At the r2SCAN+SOC level, p-type carriers in SrGe2O5 in C2/c shows a Seebeck coefficient at 600 K and a carrier concentration of 1e+18 cm⁻³ of 782 uV/K, a Seebeck coefficient at 600 K and a carrier concentration of 1e+19 cm⁻³ of 584 uV/K, a Seebeck coefficient at 600 K and a carrier concentration of 1e+20 cm⁻³ of 386 uV/K and a Seebeck coefficient at 600 K and a carrier concentration of 1e+21 cm⁻³ of 189 uV/K.
According to HSE06+SOC, conduction-band electrons in Na2BaSi2O6 in P21 has a Seebeck coefficient at 600 K and a carrier concentration of 1e+18 cm⁻³ of -482 uV/K, a Seebeck coefficient at 600 K and a carrier concentration of 1e+19 cm⁻³ of -287 uV/K and a Seebeck coefficient at 600 K and a carrier concentration of 1e+20 cm⁻³ of -116 uV/K.
At the HSE06+SOC level, p-type carriers in Li2PdF6 in P42/mnm (remark: The holes are so heavy that they may hop rather than move in bands, which the calculation assumes) shows a Seebeck coefficient at 600 K and a carrier concentration of 1e+18 cm⁻³ of 829 uV/K, a Seebeck coefficient at 600 K and a carrier concentration of 1e+19 cm⁻³ of 630 uV/K, a Seebeck coefficient at 600 K and a carrier concentration of 1e+20 cm⁻³ of 432 uV/K and a Seebeck coefficient at 600 K and a carrier concentration of 1e+21 cm⁻³ of 233 uV/K.
At the HSE06+SOC level, p-type carriers in pyrochlore indium disilicate shows a Seebeck coefficient at 600 K and a carrier concentration of 1e+18 cm⁻³ of 828 uV/K, a Seebeck coefficient at 600 K and a carrier concentration of 1e+19 cm⁻³ of 630 uV/K, a Seebeck coefficient at 600 K and a carrier concentration of 1e+20 cm⁻³ of 432 uV/K and a Seebeck coefficient at 600 K and a carrier concentration of 1e+21 cm⁻³ of 233 uV/K.
According to HSE06+SOC, electrons in SrAgScS3 in P21/m has a Seebeck coefficient at 600 K and a carrier concentration of 1e+18 cm⁻³ of -532 uV/K, a Seebeck coefficient at 600 K and a carrier concentration of 1e+19 cm⁻³ of -336 uV/K, a Seebeck coefficient at 600 K and a carrier concentration of 1e+20 cm⁻³ of -153 uV/K and a Seebeck coefficient at 600 K and a carrier concentration of 1e+21 cm⁻³ of -37 uV/K.
According to r2SCAN+SOC, p-type carriers in AgCuHgSnS4 in I-4 (remark: The undoped crystal's own electrons and holes change the coefficient by 10 μV/K or more up to 10¹⁹ per cm³ at 300 K, up to 10²⁰ at 600 K and up to 10²⁰ at 900 K, and the second set's often at heavier doping and lower temperature too. Those values, of which some even have their sign reversed, hang on the gap, and on giving electrons and holes the same relaxation time. r2SCAN usually makes a gap too narrow. HSE06 gives these bands a gap of 0.72 eV) has a Seebeck coefficient at 600 K and a carrier concentration of 1e+18 cm⁻³ of -54 uV/K, a Seebeck coefficient at 600 K and a carrier concentration of 1e+19 cm⁻³ of 18 uV/K, a Seebeck coefficient at 600 K and a carrier concentration of 1e+20 cm⁻³ of 255 uV/K and a Seebeck coefficient at 600 K and a carrier concentration of 1e+21 cm⁻³ of 130 uV/K.
According to HSE06+SOC, p-type carriers in silver copper sulfide in Cmcm has a Seebeck coefficient at 600 K and a carrier concentration of 1e+18 cm⁻³ of 549 uV/K, a Seebeck coefficient at 600 K and a carrier concentration of 1e+19 cm⁻³ of 353 uV/K, a Seebeck coefficient at 600 K and a carrier concentration of 1e+20 cm⁻³ of 176 uV/K and a Seebeck coefficient at 600 K and a carrier concentration of 1e+21 cm⁻³ of 86 uV/K.
According to HSE06+SOC, electrons in BeZnSi2As4 in I-4 has a Seebeck coefficient at 600 K and a carrier concentration of 1e+18 cm⁻³ of -592 uV/K, a Seebeck coefficient at 600 K and a carrier concentration of 1e+19 cm⁻³ of -395 uV/K, a Seebeck coefficient at 600 K and a carrier concentration of 1e+20 cm⁻³ of -207 uV/K and a Seebeck coefficient at 600 K and a carrier concentration of 1e+21 cm⁻³ of -74 uV/K.